First-principles data

a 3-layer stack of MoSi2N4 in AbBcBbA BcCaCcB CbBaBbC stacking (sites lettered from the bottom, anions in capitals) was studied in r2SCAN+rVV10 (remark: not checked against measurements), where its share of the conduction band minimum on layer 2 from the bottom equals 100 % and its share of the conduction band minimum on layer 3 from the bottom equals 0.00 %.
Within harmonic transition-state theory on r2SCAN+rVV10//rev-vdW-DF2, the dissociation of adsorbed PF$_2$ into adsorbed PF and F on the Al/Co-terminated CoAl(110) surface (remark: the same calculation in rev-vdW-DF2 missed its lab check on barriers; the slab's lower magnetic state isn't used) is found to have a log10 of the forward rate constant in s⁻¹ (200 °C) of 9.6, a log10 of the forward rate constant in s⁻¹ (300 °C) of 10.2, a log10 of the forward rate constant in s⁻¹ (400 °C) of 10.6 and a log10 of the backward rate constant in s⁻¹ (300 °C, per site at unit coverages) of 8.9.